hexagonal niobium diboride (0001) on top of cubic SiGe(110); r2SCAN+rVV10 with HSE06 band edges (remark: this method failed a lab check: a barrier's change between two metals on one substrate); electron barrier: 0.73 eV; hole barrier: 0.28 eV
tin/AlGaAs2(001) Schottky contact; DFT (r2SCAN); interface energy: 0.45 J/m²